{"formula": "InF3(01-12)", "case": "reaction In* + 3 F* + 3 CF3COOH(g) → In vacancy + In(CF3COO)3(g) + 3 HF(g) at a top In atom (originally bonded to 6 F), 1.17 nm² cell", "xc": "r²SCAN+rVV10", "remark": "this method missed its lab check on which materials etch", "energy of the overall reaction per atom removed [eV]": 3.68}
{"formula": "reaction GeH(GeH₃)(OH)-GeH₃ + NH₂O⁻ (Ge-Ge cleavage, aqueous, Ge cluster model)", "case": "associative pathway, 3 additional explicit waters, etchant concentration 1 mol/L", "xc": "ωB97M-V/SMD//B3LYP-D4", "remark": "this method missed its lab check; the vibrations don't confirm a saddle", "E_elec of the Ge–Ge cleavage transition state TS2 relative to the sum of the isolated reactant energies [kJ/mol]": 1.6}
{"formula": "CH₂CHCH/Rh(100)", "xc": "rev-vdW-DF2", "remark": "this method missed its lab check", "E_f (vs. CH₄(g), H₂(g)) [eV]": 1.89}
{"formula": "zincblende GaP", "sg": "#216", "case": "Cu atom occupying a Ga lattice site (CuGa), charge -1, spin 1/2, about C1 symmetry, nucleus: Cu with 4 P at 2.29 to 2.30 Å, part of the defect and with the most spin", "xc": "HSE06 hybrid DFT", "integrated spin magnetization in the atom's Voronoi volume [electrons]": 0.308, "net s-electron spin within the atom's projector augmented-wave sphere [electrons]": -0.001, "spin-up minus spin-down p occupation in the atom's PAW sphere [electrons]": 0.017, "integrated d spin density inside the atomic PAW sphere [electrons]": 0.256}
{"formula": "gaseous LaCl3(NMe3)", "case": "name: trichloro(trimethylamine)lanthanum", "xc": "ωB97M-V//ωB97X-D3(BJ)", "remark": "not checked against measurements", "VIE [eV]": 10.55, "adiabatic ionization potential (cation consists of loosely bound fragments) [eV]": 8.55, "adiabatic electron affinity (EA_a) [eV]": 0.44, "vertical detachment energy of the anion [eV]": 1.05}
{"formula": "gas-phase oxidative addition Rh(EtCp) + H2S → RhH(EtCp)(SH)", "xc": "r²SCAN-D4//ωB97X-D3(BJ)", "remark": "the same calculation in ωB97M-V missed its lab check on activation energies", "enthalpy change from the isolated reactants to the transition state of step 2 of 2 on the S = 1 surface at 298 K [kJ/mol]": -139.4}
{"formula": "amorphous In-Ga-Zn oxide (In:Ga:Zn = 1:4:1)", "case": "Ga atom (bonded to 5 O; 2.70 Å from the defect) at an O vacancy holding two H (charge +2; as one H on metal and a hydroxyl; the missing O was bonded to 3 Ga; nearest metals Ga at 1.5 Å, Zn at 2.9 Å, Ga at 3.0 Å, Ga at 3.0 Å and Ga at 3.0 Å)", "xc": "LAK on r²SCAN geometries", "remark": "such values missed their lab check; a learned potential made the glass; includes a lasting rearrangement of the glass", "NQCC C_Q for Ga-71 [MHz]": -9.2}
{"formula": "aqueous cleavage of the Ge-Ge bond of Ge(OH)2-Ge on an edge of a ten-atom cage cut from germanium and capped with H, as on a (100) face (a cluster model of germanium) by water", "case": "3 additional explicit water molecules, pure water, direct pathway without an adduct", "xc": "ωB97M-V/C-PCM//B3LYP-D4", "remark": "this method missed its lab check; the change with temperature is unreliable; rough, as its top isn't a saddle; ωB97M-V's barriers for Ge and SiGe are far above those from measured etch rates", "decadic logarithm of the Eyring–Polanyi rate per bond in s⁻¹ at 80 °C in neat water": -7.8, "decadic logarithm of the Eyring–Polanyi rate per bond in s⁻¹ at 160 °C in neat water": -5.6}